Simulation summary

According to HSE06 hybrid DFT, a (110) slab of YScPd$_{2}$ [Fm-3m] (9.5 Å film) (remark: doubtful: it includes the strain energy of another functional's geometry) has a surface energy σ of 1.05 J/m^2.

At the DFT-LDA level, the (100) surface of Pt2AuGa2 [P4/mbm] (14.8 Å film) (remark: doubtful: it includes the strain energy of another functional's geometry) shows a surface energy σ of 1.97 J/m^2.

At the HSE06 hybrid DFT level, the (100) surface of SrRuSn3 [I4mm] (7.2 Å film) (remark: doubtful: it includes the strain energy of another functional's geometry) shows a surface energy σ of 0.81 J/m^2.

At the PBEsol+D3(BJ) level, a (010) slab of Sr$_{2}$AuIn$_{3}$ [Cm] (4.9 Å film) (remark: doubtful: it includes the strain energy of another functional's geometry) shows a surface energy σ of 1.10 J/m^2.

According to HSE06 hybrid DFT, a (110) slab of TaVW$_{4}$ [P4/mmm] (4.4 Å film) (remark: doubtful: it includes the strain energy of another functional's geometry) has a surface energy σ of 3.46 J/m^2.

At the PET-MAD-S 1.6 (machine-learned potential) level, a (10-10) slab of CaY$_{2}$Cu$_{6}$ [P6/mmm] (6.3 Å film) shows a surface energy σ of 1.39 J/m^2.

According to HISS, the (10-10) surface of PtNi3 [R-3m] (6.8 Å film) (remark: doubtful: it includes the strain energy of another functional's geometry) has a surface energy σ of 1.61 J/m^2.

According to r2SCAN meta-GGA, the (100) surface of BeHgZnS3 [Imm2] (7.4 Å film) has a surface energy σ of 0.40 J/m^2.

At the MS-PBEl level, a (101) slab of LaAuO [P4/nmm] (3.5 Å film) (remark: doubtful: it includes the strain energy of another functional's geometry) shows a surface energy σ of 0.55 J/m^2.

According to HSE06 hybrid DFT, a (100) slab of CuBiO$_{3}$ [Pnma] (13.2 Å film) (remark: doubtful: it includes the strain energy of another functional's geometry) has a surface energy σ of 0.38 J/m^2.

According to HSE06 hybrid DFT, the (001) surface of BaH4O2Br2 [C2/c] (11.4 Å film) has a surface energy σ of 0.15 J/m^2.

At the HSE06 hybrid DFT level, a (010) slab of Rh$_{5}$Cu [C2/m] (3.8 Å film) (remark: doubtful: it includes the strain energy of another functional's geometry) shows a surface energy σ of 2.35 J/m^2.

According to DFT-LDA, the (001) surface of Ti2Cr2C3 [C2/m] (4.8 Å film) (remark: doubtful: it includes the strain energy of another functional's geometry) has a surface energy σ of 2.81 J/m^2.

At the DFT-LDA level, a (100) slab of Ti$_{5}$ZnGa$_{2}$ [I4/mmm] (7.9 Å film) (remark: doubtful: it includes the strain energy of another functional's geometry) shows a surface energy σ of 2.14 J/m^2.

According to r2SCAN meta-GGA, a (001) slab of SrCa$_{4}$Ag$_{2}$ [P2$_{1}$/m] (8.2 Å film) has a surface energy σ of 0.53 J/m^2.

At the HSE06 hybrid DFT level, a (11-20) slab of SrCa$_{2}$N$_{2}$ [P-3m1] (5.9 Å film) shows a surface energy σ of 1.19 J/m^2.

According to r2SCAN meta-GGA, the (100) surface of MgPtIn4 [I4/mcm] (10.3 Å film) (remark: doubtful: it includes the strain energy of another functional's geometry) has a surface energy σ of 0.68 J/m^2.

At the r²SCAN+SOC level, a (100) slab of YScTe [P4/nmm] (8.4 Å film) (remark: doubtful: it includes the strain energy of another functional's geometry) shows a surface energy σ of 0.91 J/m^2.

At the DFT (PBEsol) level, a (110) slab of Ag$_{2}$HgGeS$_{2}$Te$_{2}$ [Fmm2] (12.0 Å film) shows a surface energy σ of 0.23 J/m^2.

At the vdW-DF2 level, a (100) slab of Mg$_{2}$CdZnO$_{4}$ [I-42m] (11.8 Å film) (remark: doubtful: it includes the strain energy of another functional's geometry) shows a surface energy σ of 2.26 J/m^2.

According to r²SCAN+SOC, a (100) slab of SrIrBN [P4/nmm] (16.9 Å film) (remark: doubtful: it includes the strain energy of another functional's geometry) has a surface energy σ of 1.62 J/m^2.

According to PET-OMAD-S (machine-learned potential), a (110) slab of CaAg$_{2}$TeSe$_{4}$ [Imma] (8.5 Å film) has a surface energy σ of 0.29 J/m^2.

According to DFT-LDA, the (001) surface of AlSiP3 [Pnma] (12.1 Å film) (remark: doubtful: it includes the strain energy of another functional's geometry) has a surface energy σ of 0.89 J/m^2.

At the r2SCAN meta-GGA level, a (001) slab of BaTiO$_{3}$ [C2/m] (6.0 Å film) shows a surface energy σ of 0.85 J/m^2.